| crystal | space group | case | method | remark | result |
|---|---|---|---|---|---|
| α-cristobalite SiO2(101) with 4.9 single silanols per nm² | - | reaction O-W(NtBu)2(NMe2)* + H → O-W(NtBu)2* + HNMe2 (ligand's removal by a hydrogen atom; following O-H* + W(NtBu)2(NMe2)2 → O-W(NtBu)2(NMe2)* + HNMe2; the grafted W is bonded to one O of the surface), 1.63 nm² cell | r²SCAN+rVV10 | the surface has already gained unpaired spins | zero-point correction to the activation barrier (from the adsorbed state) -0.02 eV; zero-point correction to the adsorption energy before reaction 0.16 eV |
| wurtzite aluminium nitride | - | Zn-for-Al substitution complexed with an Al vacancy defect, charge 0, spin 1, about Cs symmetry, nucleus: Al with 4 N at 1.84 to 1.89 Å, 1.89 Å from the atom with the most spin, mean of 2 alike | r²SCAN on HSE06 geometries | the ground state is unsure; may be spin-contaminated | quadrupole coupling eQVzz/h of ²⁷Al 4.34 MHz; net spin on the atom (in its Voronoi cell) -0.002 electrons |
| near-interface V_As plus N for Al2O3 on As-terminated In0.5Ga0.5As(001) | - | 1.1 Å into the In0.5Ga0.5As from its upper (001) interface with Al2O3, arsenic-terminated (interface 1) | HSE06 | one site in one model; shallow levels aren't counted | stable charge across the gap of In0.5Ga0.5As 0.00 e |
| non-polar orthorhombic (Pbcn) HfO2 with Si on 6.25% of the cation sites and Ti on 6.25% of the cation sites | - | stress-free, one quasi-random Hf28Si2Ti2O64 cell | r²SCAN+rVV10 | not checked against measurements | shortest edge of the pseudocubic cell 4.857 Å; middle edge of the pseudocubic cell 5.119 Å; longest edge of the pseudocubic cell 5.597 Å |
| a-In-Zn-O (cation ratio In:Zn = 1:3) | - | Zn atom (neighbours O at 2.01, 2.06, 2.10 and 2.25 Å; H at 1.63 Å; nearest metal Zn at 3.14 Å; 1.63 Å from the defect) at an O vacancy with one H 2.1 Å away (charge -1; as H on metal; the missing O was bonded to 2 In and 2 Zn; the metals nearest to the vacant site are Zn at 1.7 Å, In at 2.0 Å, Zn at 2.3 Å, In at 2.6 Å and Zn at 2.6 Å) | LAK ΔSCF on r²SCAN geometries | not checked against measurements; a learned potential made the glass; it may ionize in a larger cell; metals trap two of the electrons, and in HSE06 such forms are almost never as stable as charge +1; without the cell's charged background, about 0.2 eV higher per unit of positive charge | core-level Zn 2p binding-energy shift (relative to its element's mean in the defect-free film) -0.23 eV |
| SiCl4 on CoSi2(111), Si termination, precovered with 3.4 (Cp) per nm² | - | 1.49 nm² of surface per periodic cell | optB88-vdW//rev-vdW-DF2 | the same calculation in rev-vdW-DF2 missed its lab check on clean surfaces; the search may have missed a lower arrangement of the layer | adsorption energy (negative if bound) -0.58 eV |
| monoclinic hafnium dioxide | - | W-for-Hf substitution complexed with a Zr-for-Hf substitution, charge 0, spin 1, about C1 symmetry, nucleus: Zr with 7 O at 2.04 to 2.27 Å, part of the defect, 3.91 Å from the atom with the most spin | DD-PBE0 on HSE06 geometries | hardly checked against measurements for such a metal; the isotropic part lacks core polarization | axial ⁹¹Zr hyperfine coupling b (A∥ = a + 2b) 0.31 MHz |
| atomic O adsorbed on Ru/Si-terminated CsCl-type RuSi(110) precovered with 12.3 Si per nm² | - | 0.97 nm² cell | rev-vdW-DF2 | this method missed its lab check on clean surfaces | formation energy (against H2O(g) and H2(g)) -1.83 eV; change in adsorption energy from the clean surface (positive if weaker) -1.61 eV |
| beta-trisilicon tetranitride | P63/m, #176 | As-for-Si substitution, q = -3, As relaxed into a vacancy–As_i-like complex, phonon–electron scattering omitted, n_def = 1 × 10^20 cm^-3 | r²SCAN + T-matrix and Boltzmann transport | this method missed its lab check on dopants that give free carriers; this method makes the pure crystal's conductivity far too high | mean phonon-defect scattering rate from the mass change alone (2 THz) 0.41 ns⁻¹; mean phonon-defect scattering rate from the mass change alone (3 THz) 3.3 ns⁻¹; mean phonon-defect scattering rate from the mass change alone (4 THz) 10 ns⁻¹; mean phonon-defect scattering rate from the mass change alone (6 THz) 95 ns⁻¹; mean phonon-defect scattering rate from the mass change alone (8 THz) 79 ns⁻¹; mean phonon-defect scattering rate from the mass change alone (12 THz) 52 ns⁻¹ |
| gaseous SMe⁺ | - | singlet, rearranged, cation of: methanethiyl radical | ωB97X-D3(BJ) | - | zero-point energy 0.968 eV; lowest harmonic wavenumber 850 cm-1; highest harmonic wavenumber 3270 cm-1 |
| ordered In0.25Al0.75As | P-43m, #215 | La-for-Al substitution, atomically ordered alloy | DD-RSH-CAM | - | distance from the La atom to its nearest neighbour, As (charge +1) 2.84 Å; displacement of the La atom from the lattice site (charge +1) 0.60 Å; distance from the La atom to its nearest neighbour, As (charge 0) 2.84 Å; displacement of the La atom from the lattice site (charge 0) 0.08 Å |
| Pt adatom on monolayer WSe2, biaxial tensile strain ε = 3%, single-adatom limit | - | - | r²SCAN+rVV10 | - | distance to the nearest Se atom (at the easiest hop's saddle) 2.40 Å; height above the clean surface's outermost atom (at the easiest hop's saddle) 1.57 Å; Bader charge (at the easiest hop's saddle) -0.09 e; magnitude of its Hirshfeld spin moment (at the easiest hop's saddle) 0.00 μB |
| diamond-cubic germanium | Fd-3m, #227 | I at a substitutional site, defect charge of +1 | HSE06 | rough, as its electronic state depends on the k-points; the force constants are rough | on-site force constant of I (softest direction) 2.7 eV/Å²; on-site force constant of I (intermediate direction) 2.7 eV/Å²; on-site force constant of I (stiffest direction) 3.1 eV/Å² |
| bare Mo(110) surface | - | band of the C-C stretch of CH bonded to two C and two Mo (mixed with the bend of CH bonded to two C and three Mo; bend of CH bonded to two C and two Mo; one mode per cell) at the reacting site after the step Pt(MeCp)Me3 → Pt(MeCp)Me2* + Me*, cell covering 1.1 square nanometres | r²SCAN+rVV10 | not checked against measurements; other bonds also changed, which the equation doesn't show; the product may have lower forms | infrared intensity (per cell, field normal to the surface) 0.2 km/mol |
| a-In-Zn-O (cation ratio In:Zn = 5:1) | - | O atom (bonded to 3 In at 2.10 to 2.13 Å), quenched, defect-free, sample ID 6 | LAK on r²SCAN geometries | such values missed their lab check; a learned potential made the glass | quadrupole coupling C_Q of ¹⁷O 4.01 MHz |
| monoclinic HfO2(010) sandwiched between TiN(001) electrodes | - | O atom (bonded to 1 Al at 1.77 Å, 1 Hf at 1.99 Å and 1 Ti at 2.04 Å; bonded to the added Al; 2.0 Å into the monoclinic HfO2(010) from the electrode's outer plane) at Al on Hf's site (3.3 Å into the monoclinic HfO2(010) from the electrode's outer plane) in a stack | r²SCAN ΔSCF | atoms' shifts narrowly missed their lab check; one small model of the interface; the stack has a lower, rebuilt form; the shift's zero is unsure by a few tenths of an eV | core-level O 1s binding-energy shift (relative to the mean line 3 to 5.5 Å from the metal in the monoclinic HfO2(010) without the defect) -0.59 eV |
| H interstitial in low-density amorphous InGaZnO4 (4.75 g/cm³) | - | number of atoms: 168, sample index: 5 | HSE06 + transition-state theory with r²SCAN prefactors | a learned potential made the glass; the activation energy is too high, to judge by measurements | log10 of the defect's diffusivity in cm²/s (at 100 °C, Fermi level at the conduction band minimum, with trapping at charge -1) -20.7; log10 of the defect's diffusivity in cm²/s (at 200 °C, Fermi level at the conduction band minimum, with trapping at charge -1) -16.5; log10 of the defect's diffusivity in cm²/s (at 300 °C, Fermi level at the conduction band minimum, with trapping at charge -1) -13.9; log10 of the defect's diffusivity in cm²/s (at 400 °C, Fermi level at the conduction band minimum, with trapping at charge -1) -12.0 |
| hexagonal lanthanum(III) oxide | P-3m1, #164 | Mn-for-La substitution, charge 0, spin 2, about C1 symmetry, nucleus: La with 7 O at 2.34 to 2.98 Å, 3.91 Å from the atom with the most spin | HSE06 | hardly checked against measurements for such a metal; the isotropic part lacks core polarization | principal ¹³⁹La hyperfine value (smallest in size) 3.00 MHz; principal ¹³⁹La hyperfine value (middle in size) 3.19 MHz; principal ¹³⁹La hyperfine value (largest in size) 4.10 MHz |
| atomic N adsorbed on amorphous Si2N2O with 1.7 NH2, 3.4 OH and 3.4 NH per nm² | - | surface concentration 0.85E14 cm-2 | HSE06-D3//r²SCAN+rVV10 | not checked against measurements; one small patch, and a learned potential made the glass; the surface is metastable, as it has a lower form; a bond of the surface opens | adsorption energy (negative if bound) -2.80 eV; adsorption energy (against half a free N2 molecule) 2.10 eV |
| a-In-Ga-O (cation ratio In:Ga = 1:1) | - | In atom (bonded to 5 O; 3.71 Å from the defect) at an O vacancy holding one H (charge +1; as H on metal; the missing O was bonded to 3 Ga; nearest metals Ga at 1.7 Å, Ga at 2.0 Å, Ga at 2.3 Å, Ga at 3.3 Å and In at 3.5 Å) | r2SCAN | not checked against measurements; a learned potential made the glass; without the cell's charged background, about 0.2 eV higher per unit of positive charge; with the core hole its sign may differ | initial-state In 1s binding-energy shift (relative to its element's mean in the defect-free film) -0.01 eV; initial-state In 1s binding-energy shift (relative to the same atom without the defect) 0.06 eV |
| tritantalum pentanitride | Cmcm, #63 | Sc-for-Ta substitution, 4c site, 6-fold coordinated by nitrogen, average site–N distance 2.08 Å | r2SCAN | a lower state may be missing | unpaired electrons (charge -2) 0.0 |
| ferroelectric orthorhombic HfO2 (space group Pca21) with 1.56% of the anion sites occupied by Se | - | variable-cell relaxation to zero stress, Hf32O63Se supercell | r2SCAN | not checked against measurements | lattice constant a 5.269 Å; lattice constant b 5.056 Å; lattice constant c 5.073 Å |
| bare MgO(100) | - | C atom (bonded to H, 2 C and Co; one of 5 alike) of intact adsorbed CoCp(CO)2, coverage 0.71 per nm² | r²SCAN ΔSCF on r²SCAN+rVV10 geometries | its lab check passed, but had no case like this; less sure, as electrons probably drifted into a level that the hole pulls down | core-level C 1s binding energy (from the vacuum level of the adsorbate-free surface, calibrated to one measured line) 290.54 eV |
| 4H-carborundum | - | S-for-C substitution complexed with interstitial H, quasi-cubic C site, spin moment 0 μB in charge state +3 and 1 μB in charge state +2 | DD-r²SCAN | a lower electronic state was found; it has rearranged away from the named sites; one charge is never the lowest (negative U); the pair isn't bound at some charges; from an extrapolated curve; such values missed their lab check | relaxation energy (charge +2, from the geometry of charge +3) 1.14 eV |
| otherwise uncovered (10-10) surface of InN | - | reaction C2H5* → H* + C2H4(g) (β-hydride elimination; the group's β H atom goes to a surface N atom that is three or more bonds from its site) at two bonded surface atoms (In-C2H5 and N-H), cell cross-section 1.61 nm² parallel to the surface | transition-state theory on HSE06-D3(BJ)//r²SCAN+rVV10 | not checked against measurements | log10 of the rate constant of crossing the barrier in s⁻¹ (400 °C) 4.6; log10 of the rate constant of crossing the barrier in s⁻¹ (550 °C) 6.2; log10 of the rate constant of crossing the barrier in s⁻¹ (700 °C) 7.4 |
| cubic gallium(III) phosphide | - | Hf-for-Ga substitution, charge 0, spin 1/2, about D2 symmetry, nucleus: P with 3 Ga at 2.35 to 2.36 Å and 1 Hf at 2.49 Å, 2.49 Å from the atom with the most spin, mean of 4 alike | DD-PBE0 on HSE06 geometries | - | net spin on the atom (in its Voronoi cell) 0.035 electrons |
| I-transfer step SiI3N(C(CH3)(NCH(CH3)2))(CH(CH3)2)* → SiI2N(C(CH3)(NCH(CH3)2))(CH(CH3)2)* + I* on the Ni/Si-terminated NiSi(010) surface (axes b < a < c) | - | - | harmonic transition-state theory on r²SCAN+rVV10//rev-vdW-DF2 | the same calculation in rev-vdW-DF2 missed its lab check on barriers; the surface itself rearranges | log10 of the backward rate constant in s⁻¹ (300 °C, per site at unit coverages) -11.5; log10 of the reaction probability per collision from the gas (300 °C) -0.2 |
| amorphous Ga-Zn oxide (Ga:Zn = 5:1) | - | 10 O atoms (those within 4 Å of the defect) at an O vacancy (charge +2; the missing O was bonded to 3 Ga and 1 Zn; nearest metals Zn at 2.3 Å, Ga at 2.4 Å, Ga at 2.5 Å, Ga at 2.6 Å and Ga at 3.2 Å) | r2SCAN | not checked against measurements; a learned potential made the glass; includes a lasting rearrangement of the glass; without the cell's charged background, about 0.2 eV higher per unit of positive charge | mean initial-state O 1s binding-energy shift (relative to the same atoms without the defect) 0.17 eV |
| Bi/Rh(111) (single adatom, B step, triangular microfacet) | - | - | transition-state theory on r²SCAN+rVV10 with PBEsol's prefactor | this method missed its lab check on barriers; the slab's magnetism may be an artefact | rate per path of hopping on the terrace (25 °C) 5.7e+08 s⁻¹; rate per path of hopping on the terrace (100 °C) 2.7e+09 s⁻¹; rate per path of hopping on the terrace (250 °C) 1.6e+10 s⁻¹; rate per path of hopping on the terrace (400 °C) 4.3e+10 s⁻¹ |
| first intermediate of Si-N bond rupture by H2O in SiF3-NHSi(CH3)3 (cluster representation of SiCN) in aqueous solution | - | 3 further explicit waters, in pure water, associative path; at this point: adduct | B3LYP-D4/C-PCM | - | Si-N distance (bond to the leaving group) 1.712 Å; Si-O distance (new bond) 1.891 Å; angle between the new bond and the bond to the leaving group 92 degrees |
| vacancy-compensated Ga-doped Pca2₁ ZrO2, Ga on 6.25% of cation sites and vacancies on 1.56% of O sites | - | (001)-oriented film at -1% biaxial strain, single Zr30Ga2O63 special quasirandom structure, lowest unconstrained polarization-switching path found for 32 formula units | r²SCAN+rVV10 | not checked against measurements | switching barrier 26.1 meV per formula unit |
| Al(N(CH3)2)2(iPr-amd) adsorbed on Al/Cu-terminated θ-CuAl2(101) | - | iPr-amd: N,N'-diisopropylacetamidinate | rev-vdW-DF2 | this method missed its lab check on binding energies | harmonic free energy of adsorption at 10 Pa (200 °C) -0.13 eV; harmonic free energy of adsorption at 10 Pa (300 °C) 0.24 eV; harmonic free energy of adsorption at 10 Pa (400 °C) 0.61 eV |